Simulation summary

compound; symmetry; system; theory; remark; result
CH3OH adsorbed on Mo(110) precovered with 6.2 O per nm²; -; 1.12 nm² cell; rev-vdW-DF2; -; "net Bader charge on the adsorbate 0.05 e; work function change on adsorption -0.78 eV; highest harmonic wavenumber of the adsorbate 3402 cm-1"
hydroxylated (-111) face of monoclinic-phase HfO2 bearing 2.3 terminal and 2.3 bridging OH groups per square nanometer; -; Sn atom (bonded to 4 Cl, and to O of the surface) of intact adsorbed SnCl4, 0.76 nm⁻² coverage; HSE06 ΔSCF on r2SCAN+rVV10 geometries; "not checked against measurements; a bond of the surface opens"; core-level Sn 3d5/2 binding-energy shift (relative to Sn bonded to 4 Cl in gaseous SnCl4) -1.93 eV
3C-SiC; No. 216; Co interstitial (Co_i), charge state +1, 2 unpaired electrons; HSE06 hybrid DFT; from a small supercell, whose images affect the defect strongly; "on-site force constant of Co (softest direction) 17.8 eV/Å²; on-site force constant of Co (intermediate direction) 20.0 eV/Å²; on-site force constant of Co (stiffest direction) 20.0 eV/Å²"
bare hexagonal La2O3(0001); -; ordered monolayer of the carboxylic acid C13H26O2 (R-COOH → RCOO* + H*, R = dodecyl, H* on a surface anion), 4.99 molecules per nm², 2 per cell; BEEF-vdW on rev-vdW-DF2 geometries; "this kind of calculation missed its lab check; such changes were mostly too negative; includes a rearrangement of the surface"; change in work function on coating (the step in the vacuum level, with no band bending) -0.31 eV
one Sr atom on free-standing monolayer h-BN with a 21.8° tilt boundary of pentagons and heptagons, with N-N bonds; -; -; r2SCAN+rVV10; this method missed its lab check; "binding energy (at its deepest site, against the free atom, positive if bound) 2.07 eV; energy relative to the free atom (at the transition state for passing through) 3.25 eV; energy relative to bulk Sr (at its deepest site) -0.10 eV; energy relative to bulk Sr (at the transition state for passing through) 5.23 eV; energy relative to an adatom on the pristine sheet (at its deepest site) -1.85 eV; energy relative to an adatom on the pristine sheet (at the transition state for passing through) 3.48 eV"
α-Al2O3; No. 167; Ca-Ca pair (Ca_Al–Ca_Al), charge -1, spin 1/2, about C1 symmetry, nucleus: O with 2 Al at 1.85 to 1.92 Å and 2 Ca at 2.12 to 2.22 Å, with the most spin; HSE06 hybrid DFT; -; "isotropic ¹⁷O hyperfine coupling a -68.3 MHz; axial ¹⁷O hyperfine coupling b (A∥ = a + 2b) -82.2 MHz; quadrupole coupling eQVzz/h of ¹⁷O -8.73 MHz; field-gradient asymmetry η 0.66; net spin on the atom (in its Voronoi cell) 0.504 electrons; net s spin on the atom (in its PAW sphere) 0.012 electrons"
bare Pt(111); -; "surface Pt atom (bonded to 9 Pt, and to C of the adsorbate; 0.2 Å above the adsorbate-free surface's top heavy atom; one of 2 alike) beside reacted AlMe3 (split into CH3Al (on Pt) and 2 × CH3 (on Pt)), coverage 0.94 per nm²"; r2SCAN+rVV10; other products may be lower; "shortest bond length Pt-Pt 2.77 Å; longest bond length Pt-Pt 2.93 Å; bond length Pt-C (to the adsorbate) 2.06 Å"
Rh2Si; No. 62; Co2Si-type phase, cell edges b < a < c, stretched along [010] with zero transverse and shear stresses; r2SCAN meta-GGA; past the first instability in r2SCAN; "distance between the Rh-Rh neighbours that the load stretches most (at 12.5% tensile strain) 3.062 Å; distance between the Rh-Rh neighbours that the load stretches most (at 15% tensile strain) 3.139 Å; distance between the Rh-Rh neighbours that the load stretches most (at 17.5% tensile strain) 3.241 Å; distance between the Rh-Rh neighbours that the load stretches most (at 18.2% tensile strain) 3.280 Å; distance between the Rh-Rh neighbours that the load stretches most (at 18.8% tensile strain) 3.324 Å; distance between the Rh-Rh neighbours that the load stretches most (at 19.4% tensile strain) 3.367 Å"
clean β-Ga2O3(010) surface; -; "Cl atom (in Cl3Ti; bonded to Ti, and to Ga of the surface; one of 2 alike) of the adsorbed product of the step TiCl4 → TiCl3* + Cl*, 0.73 nm⁻² coverage"; HSE06 ΔSCF on r2SCAN+rVV10 geometries; "its lab check passed, but had no case like this; the surface is metastable, as it has a lower form; the product may have lower forms"; core-level Cl 2p3/2 binding energy (from the vacuum level of the adsorbate-free surface, calibrated to one measured line) 205.23 eV
Ti,C-codoped wurtzite AlN with 8.33% of the cation sites occupied by Ti and 8.33% of the anion sites by C; -; stress-free, single Al44Ti4C4N44 special quasirandom structure, collective polarization reversal through the hexagonal-BN-like intermediate; r2SCAN meta-GGA; "the same calculation in r2SCAN+rVV10 missed its lab check; real films switch at far lower fields"; "intrinsic coercive field from the path's steepest slope (forward) 25.2 MV/cm; intrinsic coercive field from the path's steepest slope (backward) 23.8 MV/cm"
amorphous In-Ga-Zn oxide (In:Ga:Zn = 2:1:3); -; "O atom (bonded to 1 In and 3 Zn; 2.31 Å from the defect) at an O vacancy holding two H (charge +2; as one H on metal and a hydroxyl; the missing O was bonded to 3 In and 1 Zn; nearest metals In at 2.0 Å, Zn at 2.3 Å, In at 2.4 Å, In at 2.8 Å and Zn at 2.8 Å)"; LAK on r2SCAN geometries; "such values missed their lab check; a learned potential made the glass"; quadrupole coupling C_Q of ¹⁷O 1.81 MHz
rhombohedral LaAlO3; -; Mn at the Al position (Mn_Al), net spin moment: 4 μB for charge 0, 5 μB for charge -1; HSE06 hybrid DFT; -; "mass-weighted displacement ΔQ between the charge states (0/-1) 3.12 amu^½ Å; largest displacement of an atom between the charge states (0/-1) 0.17 Å"